First-principles data

[rVV10] Hf2ZrVSe8 (P2/m): electronic density of states near the Fermi level (within about 0.4 eV) = 0.359 states/eV per atom, spin polarization near the Fermi level = 62.85 %, largest atomic spin magnetic moment = 1.339 μB
[r2SCAN+rVV10] CaY6Se8 (Fm-3m) (remark: doubtful): electronic density of states near the Fermi level (within about 0.4 eV) = 0.401 states/eV per atom
[optB88-vdW] Zr3TaS8 (R-3m), Bi_{Ta} defect, 1 in 4: electronic density of states near the Fermi level (within about 0.4 eV) = 0.265 states/eV per atom
[HSE06] Ca4Cu (P-421c), Zn_{Cu} defect, 12.5% Zn: electronic density of states near the Fermi level (within about 0.4 eV) = 0.786 states/eV per atom
[LDA] IrAl3 (P63/mmc), Hg substituting for Al (3-fold site), 16.7% Hg: electronic density of states near the Fermi level (within about 0.4 eV) = 0.224 states/eV per atom
[r2SCAN] TaRu6Al5 (C2/m), Au_{Ru} defect (next to 7 Al, 6 Ru and 1 Ta), 1 in 18: electronic density of states near the Fermi level (within about 0.4 eV) = 0.514 states/eV per atom
[r2SCAN+SOC] Pt3AgCu8 (Pmmm), Cd_{Cu} defect (site 4 of 5), 1 in 32: electronic density of states near the Fermi level (within about 0.4 eV) = 0.406 states/eV per atom
[r2SCAN] Ti8MoSi3C3 (Cm), middle pair: electronic density of states near the Fermi level (within about 0.4 eV) = 0.507 states/eV per atom
[r2SCAN] GdPdCd (P31m): electronic density of states near the Fermi level (within about 0.4 eV) = 0.627 states/eV per atom, spin polarization near the Fermi level = 9.24 %, largest atomic spin magnetic moment = 6.900 μB
[PBEsol] Pd9Ni2Te (P4/mmm): electronic density of states near the Fermi level (within about 0.4 eV) = 1.339 states/eV per atom, spin polarization near the Fermi level = -29.09 %, largest atomic spin magnetic moment = 0.704 μB
[MS-B86bl] Mn2Pt9Sn (P4/mmm), substitutional vanadium on the Mn site, 1 in 4: electronic density of states near the Fermi level (within about 0.4 eV) = 0.678 states/eV per atom, spin polarization near the Fermi level = 24.77 %, M_tot per cell = 14.74 μB, largest atomic spin magnetic moment = 4.068 μB
[BEEF-vdW] TaNb3W2C3 (P3m1): electronic density of states near the Fermi level (within about 0.4 eV) = 0.396 states/eV per atom